Computed values

The Au_Si-F_i complex in c-silicon (charge +1, spin 1/2, about Cs symmetry, nucleus: Si with 4 Si at 2.34 to 2.37 Å, 5.6 Å from the atom with the most spin) was studied in r2SCAN on HSE06 geometries, where its N↑ − N↓ in the atom's Voronoi cell equals 0.009 electrons.
Within PBEsol on HSE06 geometries, a V_O center in rutile tin dioxide [P42/mnm] (charge +1, spin 1/2, about C2v symmetry, nucleus: Sn with 5 O at 1.98 to 2.04 Å, 3.98 Å from the atom with the most spin) is found to have a N↑ − N↓ in the atom's Voronoi cell of 0.076 electrons.